Simulation summary

formula  symmetry  case  theory  CBM effective mass [m_0]
Li2BiNbO6  R-3, No. 148  +1% biaxial strain in the (0001) plane  LDA (VWN)  0.76
WMoO6  -  sheet, +1.6% biaxial strain in its plane  LDA  0.67
Eu2SrP2O8  R-3m, No. 166  -  PBEsol  1.35
Ga4Se3S  Pm, No. 6  -  PBE+D3(BJ)  0.13